First-principles data

formula	case	method	length of the Al–N bond to the leaving group [Å]
first intermediate of Al–N bond scission in AlF₂(H₂O)-NHAl(OH)₂(H₂O) (AlN cluster model) by aqueous HF₂⁻	3 further explicit waters, etchant at 1 mol/L, a path on which the metal first binds the new group; at this point: with the bond whole and a new group other than water on the metal	B3LYP-D4/C-PCM	1.933